Simulation summary

Cs2MgSe2 (space group Ibam) / r2SCAN+rVV10 shifted to the HSE06 gap / refractive index at 589 nm (along a): 2.04 / refractive index at 589 nm (along b): 2.04 / refractive index at 589 nm (along c): 2.07
In2Pt5Rh (space group Pbam) / r²SCAN / nearest neighbours (Rh–In): 2.80 Å / nearest neighbours (Pt–Pt): 2.81 Å
Sc2PTe (space group R-3m) / r²SCAN / mean Bader basin volume (Sc): 11.4 Å³ / mean Bader basin volume (P): 28.9 Å³ / mean Bader basin volume (Te): 35.9 Å³
Pd2NdO4 (space group I4_1/a) / r²SCAN / electrons per atom (filled shells, Nd 5d): 1.2 / band centre from the Fermi level (filled shells, Nd 5d): -3.62 eV / electrons per atom (filled shells, Pd 4d): 8.4 / band centre from the Fermi level (filled shells, Pd 4d): -2.79 eV / electrons per atom (filled shells, O 2p): 4.9 / band centre from the Fermi level (filled shells, O 2p): -3.29 eV
Zn2KCs3H8 (space group P-3m1) / r²SCAN / field gradient Vzz (K): -0.25 ×10²¹ V/m² / field gradient's asymmetry (K): 0.00 / quadrupole coupling size (K): 0.365 MHz / highest NQR line (K): 0.183 MHz / field gradient Vzz (Zn): -2.93 ×10²¹ V/m² / field gradient's asymmetry (Zn): 0.00
VCa2F8 (space group C2/m) / r2SCAN+U / energy of formation: -3.71 eV/atom
Cr2CaO4 (space group Cmcm) / r2SCAN+U / electron density of states mass: 8.6 m_e / effective density of conduction states at 300 K: 6.3e+20 per cm³ / distance to the next conduction band of its spin: 0.00 eV / hole mass: 6.4 m_e / hole density of states mass: 7.6 m_e / effective density of valence states at 300 K: 5.3e+20 per cm³
RhHfCa (space group P4/nmm) / r²SCAN / interband ε2 (3 eV): 11 / interband ε2 (5 eV): 7.1
Cu2RhMn (space group P4/mmm) / r²SCAN / mean Bader basin volume (Mn): 10.6 Å³ / mean Bader basin volume (Rh): 16.7 Å³ / mean Bader basin volume (Cu): 11.9 Å³
ZnPtVTi (space group F-43m) / r2SCAN+SOC / orbital moments (spins along a, Ti): 0.018 μB / orbital moments (spins along a, V): 0.021 μB
Zn7PdSr2 (space group P-4m2) / r²SCAN / volume: 19.9 Å³/atom
RhScPr2O6 (space group P2_1/c) / r²SCAN (remark: 4f levels left out) / energy above hull: 0.0 meV/atom / density: 6.89 g/cm³